At the r2SCAN meta-GGA level, diffusive transport of bismuth in the bulk of copper (remark: this method missed its lab check) shows an E_m of the substitutional Bi–Cu vacancy pair of 0.91 eV.